Computed values

orthorhombic GaCsSb2 (space group Pna21)
functional: r²SCAN+rVV10
shear elastic modulus: 13 GPa
Young's modulus (Y): 33 GPa

Zn8Si18O41(BO3)2 (space group C2)
functional: DFT (r2SCAN)
static εr: 4.5